Simulation summary

Calculations on substitutional nitrogen on the oxygen site complexed with substitutional aluminum on the zirconium site in ordered Hf0.5Zr0.5O2 in Pc (polar orthorhombic phase, Hf and Zr in alternate (001) planes, charge +3, at a 3-fold site of O, C1 symmetry, local vibrational mode: the 2nd highest of 2, an asymmetric O-N-O stretch) with RPBE at r2SCAN's lattice (remark: its lab check passed, but had no case like this) yield a harmonic vibrational frequency of 904 1/cm.
With LAK on r2SCAN geometries, we obtain for an O atom (bonded to 1 In, 1 Ga and 2 Zn; 3.43 Å from the defect) at interstitial H (charge -1; as a hydroxyl; nearest metals Zn at 2.5 Å, Zn at 2.6 Å, In at 2.8 Å, Ga at 2.9 Å and Zn at 3.1 Å) in amorphous InGaZnO4 of low density (5.24 g/cm³) (remark: such values missed their lab check; a learned potential made the glass; the structure isn't a minimum in HSE06; metals trap two of the electrons, and in HSE06 such forms are almost never as stable as charge +1) a ¹⁷O quadrupole coupling constant (C_Q) of 3.58 MHz.
Calculations on NH3* → NH2* + H* on Ir(211) at a MeCp precoverage of 1.6 nm⁻² (simulation cell of 1.82 nm² in the surface plane) with rev-vdW-DF2 (remark: this method missed its lab check on clean surfaces' barriers; any barrier to entering the layer is left out) yield an E_TS − E(gas-phase reactant) of -0.24 eV.
With r²SCAN, we obtain for an additional Br atom in a-TaN (in one cell, at the highest saddle of the easiest endless path, with nearby atoms Ta 2.44, Ta 2.52, Ta 2.57, N 2.63, N 2.63, N 2.67, N 2.73, N 2.74, Ta 2.93, Ta 3.04 Å away) (remark: a learned potential made the glass) a Bader atomic charge q(Br) of -0.53 e, an estimated bromine partial volume v_Br of 30.3 Å^3 and a largest single-atom displacement in the host matrix (species: N) of 2.04 angstrom.
With r²SCAN, we obtain for polar orthorhombic (Pca21) ZrO2 with Ga on 6.25% of the cation sites and compensating vacancies on 1.56% of the O sites ((111) film at +1% biaxial strain, one quasi-random Zr30Ga2O63 cell, uniform polarization reversal with oxygen crossing the cation planes, through Pbcm) (remark: not checked against measurements) a polarization switching barrier of 150.3 meV per formula unit, an E_reversed − E_initial (dopants fixed in place) of 11.7 meV per formula unit and a P_sp (half the switching charge along c) of 74.6 μC/cm².
Calculations on a Ga atom (bonded to 5 O at 1.87 to 2.05 Å) in amorphous phase of In-Ga-Zn-O with 1:2:1 cation stoichiometry (defect-free, melt-quenched sample 7) with LAK on r2SCAN geometries (remark: such values missed their lab check; a learned potential made the glass) yield a nuclear quadrupole coupling constant C_Q of ⁷¹Ga of 9.1 MHz.
With HSE06, we obtain for iron at an interstitial site complexed with carbon on a lattice site in Si (net magnetization 3 μB (q = +1), 2 μB (q = 0), metastable geometry for q = 0) (remark: the pair isn't bound at some charges; such values missed their lab check) a spectral width of the emission at T = 0 K (h⁺ capture, initial q = 0) of 0.12 eV.
Calculations on thermal ALD of CuAl2 on Al/Cu-terminated θ-CuAl2(101) from Cu(dmap)2, then Al(C2H5)3 (doses: 10 Pa for 2 s then 100 Pa for 10 s, with 5 s purges, dmap: 1-dimethylamino-2-propoxide) with a mean-field microkinetic model on optB88-vdW//rev-vdW-DF2 (worse than guessing on published processes) (remark: this model missed its lab check; the precursor already loosens a ligand as it lands; the model has no sink for the precursor's carbon, so any that stays limits growth; saturation is unsure, as dense layers rebuild the surface; no growth of CuAl2; that may be false, as this functional puts deposition too far uphill; the co-reactant alone keeps depositing its own metal; not yet steady) yield a net growth per cycle of aluminum at a deposition temperature of 300 °C of 0.00 atoms/nm² and a net growth per cycle of copper at a deposition temperature of 300 °C of 0.15 atoms/nm².
With rev-vdW-DF2, we obtain for the reaction Ru(Me-amd)2(CO)2* → Ru(CH3NC(CH3)NCH2)(Me-amd)(CO)2* + H* on Al-terminated RuAl(100) precovered with 1.9 CH3CH(CH2)CH3 per nm² (1.61 nm² cell, Me-amd: N,N'-dimethylacetamidinate) a r(C···H) of the scissile bond in the transition structure of 1.49 angstrom, a magnitude of the imaginary vibrational wavenumber at the saddle point, slab kept rigid of 1363 1/cm, a net Bader charge on the adsorbate in the activated complex of -2.61 e and a ΔZPE‡ (forward) of -0.17 eV.
Calculations on the ligand transfer O* + SiF4 → O-SiF3* + F*, which hands F to a top Mg atom (originally bonded to 5 O) on clean (100) surface of MgO (lateral cell area of 1.41 nm²) with r2SCAN+rVV10 (remark: the saddle covers only a later part of the step; the saddle may be that of another motion) yield a ZPVE correction to the activation barrier from the adsorbed state of -0.02 eV and a ΔZPE of the transition state relative to the separated reactants of 0.02 eV.
Calculations on an interfacial Si dangling bond (O₂Si back-bonds) at the Si(111)/SiO2 interface (1.4 Å into the amorphous SiO2 from interface 1, total charge 0, reaction: Si-H + HF → Si-F + H2) with HSE06 + transition-state theory with a kT/h prefactor (remark: one path at one site in one model; an end point may not be fully relaxed; not checked against measurements) yield a log10 k_f (k_f in s⁻¹, ZPE-corrected) at 125 °C of 1.0 and a log10 k_f (k_f in s⁻¹, ZPE-corrected) at 400 °C of 6.1.
Calculations on substitutional gold on the aluminum site in cubic AlP with HSE06 yield a no-phonon line energy for electron trapping by the defect in charge state 0 of 1.29 eV, a reorganization energy for electron capture by the q = 0 defect of 0.22 eV, an average vibrational quantum for electron capture by a centre of charge 0 of 40 meV, a lower-bound estimate of the Huang–Rhys parameter S for electron trapping in charge state 0 of 5.6, a classical activation energy for non-radiative electron capture by a centre of charge 0 of 1.28 eV and a PL peak position for radiative electron capture by the 0 charge state of 1.07 eV.
With r²SCAN, we obtain for the 12 non-hydroxyl O atoms (those within 4 Å of the defect) at interstitial H (charge +1; as a hydroxyl; nearest metals In at 2.5 Å, In at 2.7 Å, In at 2.8 Å, Zn at 2.9 Å and Zn at 3.1 Å) in amorphous phase of In-Ga-Zn-O with 2:1:3 cation stoichiometry (remark: not checked against measurements; a learned potential made the glass; without the cell's charged background, about 0.2 eV higher per unit of positive charge) a mean initial-state ΔE_B(O 1s) relative to the same atoms with no defect of 0.06 eV.
With ωB97M-V//ωB97X-D3(BJ), we obtain for the gas-phase ion-pair process e⁻ + Mn(CF3)(CO)4 → Mn(CO)4⁺ + CF3⁻ + e⁻ (remark: not checked against measurements; far from the other functionals; a ground state's spin is unsure) a thermochemical onset at 0 K of 7.63 eV.
Calculations on amorphous In-Zn oxide (In:Zn = 2:1) (defect-free, quenched sample 7) with HSE06 ΔSCF on r2SCAN geometries (remark: such values missed their lab check; a learned potential made the glass) yield an avg. O 1s − In 3d BE separation shift (sample minus In2O3 crystal) of -0.12 eV and an avg. O 1s − Zn 2p BE separation shift (sample minus ZnO crystal) of -0.45 eV.
With r²SCAN, we obtain for Si on C's site near the interface of nitrided SiO2 on the polar faces of 4H-SiC (6.4 Å into the 4H-SiC from interface 1, the Si face, (0001), of 4H-SiC against nitrided SiO2, at a site bonded to 4 Si) (remark: one site in one model; shallow levels aren't counted) a thermodynamically stable charge state with E_F at the 4H-SiC valence band maximum of 1 e and a defect charge state with the Fermi level at the conduction band edge of 4H-SiC of 0.00 e.